{"compound": "pristine RuAl (110) facet", "system": "surface Ru atom (bonded to H, 6 Al and 4 Ru, and to C and Pt of the adsorbate; 0.2 Å above the adsorbate-free surface's top heavy atom) beside reacted Pt(MeCp)Me3 (split into C8H12Pt (on Al and Ru), CH3 (on Al and Ru) and H (on Ru)), adsorbate coverage of 1.00 per nm²", "method": "RPBE ΔSCF on r2SCAN+rVV10 geometries", "remark": "its lab check passed, but had no case like this; other products may be lower", "Ru 3d5/2 core-level shift with respect to the substrate line [eV]": 0.57}